Computed values

Co2PtSi6 in Immm
functional: DFT (r2SCAN)
remark: doubtful: it includes the strain energy of another functional's geometry
formation energy: -0.41 eV/atom

CoNiPI in P3m1
functional: DFT-PBEsol
density of states within about 0.2 eV of the Fermi level: 0.734 states/eV per atom
mean Fermi velocity: 2.964 10⁵ m/s

Lu2MnAg5B2 in P4/mbm
functional: DFT-PBE
volume: 16.6 Å³/atom

NbSi6C7 in R3m
functional: CHGNet 0.3.0 (machine-learned potential)
volume: 11.0 Å³/atom

Fe3CoNi8 in P2/m
functional: DFT (LDA)
density of states within about 0.4 eV of the Fermi level: 0.950 states/eV per atom
spin polarisation near the Fermi level: -44.49 %
largest spin moment on one atom: 2.669 μB

nisbite (nickel diantimonide), -1% biaxial strain in the (010) plane
functional: DFT (LDA)
density of states within about 0.2 eV of the Fermi level: 0.406 states/eV per atom
energy relative to the unstrained cell: 2.734 meV/atom
mean in-plane stress, positive in tension: -2.177 GPa

Zn2CdHgTe4 in P-42m
functional: PET-OMat-S (machine-learned potential)
elastic constant C44: 24.29 GPa

FePd2Pt in Pmmm
functional: LAK
magnetic moment: 1.05 μB/atom

rock-salt LuTe in Fm-3m
functional: DFT-PBE
density: 9.111 g/cm³
mean distance to the nearest neighbour: 3.021 Å
lattice constant a: 6.042 Å
mean distance from the Te site to its 6 nearest neighbours: 3.021 Å
observed: a = 5.953 Å (NaCl type, 298 K)

SnSb2Te4, two-dimensional crystal, +3% uniaxial strain in its plane, at right angles to a shortest lattice vector
functional: PBE0@PBE
calculated band gap: 1.15 eV

BiFeS3 in R3m, at 8 GPa
functional: DFT-PBEsol
change in volume: -14.54 %

CuSnO2, sheet, +1.6% biaxial strain in its plane
functional: RPBE
remark: doubtful
work function: 5.10 eV